Computed values

crystal & space group & functional & d ln M/d ln V & bulk modulus of elasticity [GPa] \\
\hline
CoSn$_{8}$Y$_{4}$ & Pmm2, no. 25 & r²SCAN & 6.47 & 64.5 \\
Ti$_{4}$Zn$_{5}$ & I4/mmm, no. 139 & r²SCAN & 4.04 & 109 \\
FeSc$_{6}$Te$_{2}$ & P$\bar{6}$2m, no. 189 & r²SCAN & 0.99 & 70.3 \\
As$_{2}$FeZr$_{6}$ & P$\bar{6}$2m, no. 189 & r²SCAN & 2.97 & 119 \\
RhRuSe$_{4}$Ti & Cm, no. 8 & r²SCAN & 9.26 & 100 \\
C$_{3}$CrY$_{3}$ & Cmcm, no. 63 & r²SCAN & 2.60 & 124 \\
Co$_{3}$Mn$_{2}$Zn$_{3}$ & Pmmm, no. 47 & r²SCAN & 0.51 & 139 \\
Sr3CeFe2O9 & P-3m1 & r2SCAN+U & 0.31 & 135 \\
AlCo$_{2}$Y$_{5}$ & I4/mcm, no. 140 & r²SCAN & 1.49 & 56.4 \\
PtGdGe$_2$ & Immm & r²SCAN & 0.02 & 120 \\
Al$_{2}$FeMn & Cmmm, no. 65 & r²SCAN & 0.92 & 119 \\
Co$_{4}$CuTi$_{3}$ & R$\bar{3}$m, no. 166 & r²SCAN & 2.36 & 166 \\
Cu$_{2}$FO$_{2}$ & C2/c, no. 15 & r²SCAN & -0.56 & 47.0 \\
CoFePt$_{2}$ & Cmmm, no. 65 & r²SCAN & 0.38 & 222 \\
CuSr$_{4}$ & Pm$\bar{3}$m, no. 221 & r²SCAN & 0.04 & 17.0 \\
Fe$_{6}$GaLa$_{12}$ & Im$\bar{3}$, no. 204 & r²SCAN & 0.74 & 35.3 \\